formula, symmetry, theory, remark, E_f [eV/atom]
Hf2Ti4PtSb, Pm, HSE06, -, -0.50
Y₂Pt₅P₂, P4/mmm, PET-OMat-S (machine-learned potential), -, -1.04
C₃H₆WN₂O₆, P2₁/m, MS1, doubtful: it includes the strain energy of another functional's geometry, -0.57
HfZrSe₄, P2/m, vdW-DF-C09, doubtful: it includes the strain energy of another functional's geometry, -1.41
Au7Si2, P-3m1, PET-OMat-S (machine-learned potential), -, 0.10
Cd₄HgSe₅, I4/mmm, PET-OMat-S (machine-learned potential), -, -0.39
TaNi₃, P2₁/m, PBEsol, -, -0.38
Ca₂Rh₃Zn, R-3m, WC, doubtful: it includes the strain energy of another functional's geometry, -0.48
La₂NiIn₄Ge₂, I4/mmm, MACE-MPA-0 (machine-learned potential), -, -0.47
HgPbZnCdS₄, Cm, BEEF-vdW, -, -0.48
K5HCl4, R-3m, r²SCAN, -, -1.83
CaOsF₆, R-3m, r²SCAN, -, -2.68
Hf₂Ni₃Si₄, P-3m1, AM05, -, -0.48
Rb2Hg3Ti2S8, P-1, MS0, doubtful: it includes the strain energy of another functional's geometry, -0.94
PdPt2AsTe, P21/m, HSE06, doubtful: it includes the strain energy of another functional's geometry, -0.36
InAg₆Al, P4/mmm, PBEsol, -, -0.07
Zn₈S₅Se₂Te, P3m1, LDA, doubtful: it includes the strain energy of another functional's geometry, -0.68
CaPAsO₆, P312, RPA@r2SCAN, -, -2.28
Ti₃Se₂Te₄, P-6m2, HSE06, doubtful: it includes the strain energy of another functional's geometry, -0.86
C₁₈H₂₂N₂O₄, P-1, rVV10, -, -0.32
Hf₄AlCN₄, I4mm, MS0, -, -1.46
NbWCo₈, P4/m, MACE-MPA-0 (machine-learned potential), -, 0.00
V₂MoC₂, Cmc2₁, LDA, doubtful: it includes the strain energy of another functional's geometry, -0.43
PbSn₄O₉, C2, optB88-vdW, doubtful: it includes the strain energy of another functional's geometry, -1.63